Simulation summary

Task: estimate the r2SCAN+U+rVV10 result for CuCoCl3 in C2/m, monoclinic.
Answer: Cu 3d PDOS per atom integrated over occupied states 9.8, centre of gravity of the occupied Cu 3d states with respect to the top of the valence band -0.86 eV, Co 3d PDOS per atom integrated over occupied states 7.3, centre of gravity of the occupied Co 3d states with respect to the top of the valence band -4.80 eV, Cl 3p PDOS per atom integrated over occupied states 5.6 and centre of gravity of the occupied Cl 3p states with respect to the top of the valence band -4.51 eV

Task: estimate the r2SCAN+rVV10 result for Cs4SnGe3Cl12 in Im-3m.
Answer: Cs 5p PDOS per atom integrated over occupied states 6.0, centre of gravity of the occupied Cs 5p states with respect to the top of the valence band -9.01 eV, Sn 5s PDOS per atom integrated over occupied states 1.8, centre of gravity of the occupied Sn 5s states with respect to the top of the valence band -5.95 eV, Sn 5p PDOS per atom integrated over occupied states 1.4 and Ge 4s PDOS per atom integrated over occupied states 1.9

Q: What does r2SCAN give for Ag3Sn in I4/mmm, tetragonal?
A: The Ag 4d PDOS per atom integrated over occupied states is 9.8, the occupied Ag 4d band centre relative to EF is -5.14 eV, the Sn 5s PDOS per atom integrated over occupied states is 1.7, the occupied Sn 5s band centre relative to EF is -7.51 eV, the Sn 5p PDOS per atom integrated over occupied states is 3.2 and the occupied Sn 5p band centre relative to EF is -3.35 eV.

Q: What does r2SCAN give for Sr2Mn3As2O2 in I4/mmm, tetragonal?
A: The Mn 3d PDOS per atom integrated over occupied states is 5.4, the occupied Mn 3d band centre relative to EF is -3.92 eV, the As 4s PDOS per atom integrated over occupied states is 1.7, the occupied As 4s band centre relative to EF is -11.95 eV, the As 4p PDOS per atom integrated over occupied states is 4.5 and the occupied As 4p band centre relative to EF is -3.81 eV.

Task: estimate the r2SCAN+U result for Ce2Ge3O9 in P-1.
Answer: Ce 5d PDOS per atom integrated over occupied states 1.1, centre of gravity of the occupied Ce 5d states with respect to the top of the valence band -5.10 eV, Ce 4f PDOS per atom integrated over occupied states 1.2, centre of gravity of the occupied Ce 4f states with respect to the top of the valence band -0.46 eV, Ge 4s PDOS per atom integrated over occupied states 0.6 and centre of gravity of the occupied Ge 4s states with respect to the top of the valence band -9.92 eV

Q: What does r2SCAN+rVV10 give for Sb3Te2S8 in C2/m, monoclinic?
A: The S 3p PDOS per atom integrated over occupied states is 4.5 and the occupied S 3p band centre relative to EF is -3.73 eV.

Task: estimate the r2SCAN result for Eu2TiSbO7 in Ima2, orthorhombic.
Answer: Eu 5d PDOS per atom integrated over occupied states 1.0, occupied Eu 5d band centre relative to EF -4.94 eV, Eu 4f PDOS per atom integrated over occupied states 6.6, occupied Eu 4f band centre relative to EF -0.74 eV, Ti 3d PDOS per atom integrated over occupied states 1.9 and occupied Ti 3d band centre relative to EF -5.73 eV

Task: estimate the r2SCAN result for Sr2PdPt4Ga3 in P-4m2, tetragonal.
Answer: Ga 4p PDOS per atom integrated over occupied states 2.3 and occupied Ga 4p band centre relative to EF -3.47 eV

Q: What does r2SCAN give for Y3Ag4MnS8 in C2/m?
A: The Ag 4d PDOS per atom integrated over occupied states is 9.8, the centre of gravity of the occupied Ag 4d states with respect to the top of the valence band is -3.09 eV, the Y 4d PDOS per atom integrated over occupied states is 1.8, the Mn 3d PDOS per atom integrated over occupied states is 5.2, the centre of gravity of the occupied Mn 3d states with respect to the top of the valence band is -3.43 eV and the S 3p PDOS per atom integrated over occupied states is 4.9.

Task: estimate the r2SCAN result for TlVPS5 in C2/m, monoclinic.
Answer: S 3p PDOS per atom integrated over occupied states 4.5 and centre of gravity of the occupied S 3p states with respect to the top of the valence band -3.11 eV

Q: What does r2SCAN+rVV10 give for YAlC in Cmcm, orthorhombic?
A: The Y 4d PDOS per atom integrated over occupied states is 2.0, the Al 3p PDOS per atom integrated over occupied states is 1.9, the C 2p PDOS per atom integrated over occupied states is 3.5 and the occupied C 2p band centre relative to EF is -2.97 eV.

Q: What does r2SCAN+rVV10 give for Ba2NiSb2 in Ibam?
A: The Ba 5p PDOS per atom integrated over occupied states is 6.0, the occupied Ba 5p band centre relative to EF is -13.72 eV, the Ni 3d PDOS per atom integrated over occupied states is 8.9, the occupied Ni 3d band centre relative to EF is -1.55 eV, the Sb 5s PDOS per atom integrated over occupied states is 1.8 and the occupied Sb 5s band centre relative to EF is -8.90 eV.

Task: estimate the r2SCAN+rVV10 result for C6H4ClN3 in Fdd2, orthorhombic.
Answer: C 2p PDOS per atom integrated over occupied states 2.8, centre of gravity of the occupied C 2p states with respect to the top of the valence band -4.69 eV, H 1s PDOS per atom integrated over occupied states 0.7, centre of gravity of the occupied H 1s states with respect to the top of the valence band -5.64 eV, N 2p PDOS per atom integrated over occupied states 3.1 and centre of gravity of the occupied N 2p states with respect to the top of the valence band -4.74 eV

Q: What does r2SCAN give for ZrV8W3 in P3m1, trigonal?
A: The Zr 4d PDOS per atom integrated over occupied states is 3.2, the occupied Zr 4d band centre relative to EF is -1.69 eV, the V 3d PDOS per atom integrated over occupied states is 4.0, the occupied V 3d band centre relative to EF is -1.59 eV, the W 5d PDOS per atom integrated over occupied states is 5.0 and the occupied W 5d band centre relative to EF is -2.10 eV.

Q: What does r2SCAN+U give for FrMnHP3O10 in C2, monoclinic?
A: The O 2p PDOS per atom integrated over occupied states is 5.0 and the centre of gravity of the occupied O 2p states with respect to the top of the valence band is -3.59 eV.

Q: What does r2SCAN give for Y5Ni2Bi in I4/mcm?
A: The Y 4d PDOS per atom integrated over occupied states is 2.1, the occupied Y 4d band centre relative to EF is -1.67 eV, the Ni 3d PDOS per atom integrated over occupied states is 8.8, the occupied Ni 3d band centre relative to EF is -1.89 eV, the Bi 6s PDOS per atom integrated over occupied states is 1.6 and the occupied Bi 6s band centre relative to EF is -11.43 eV.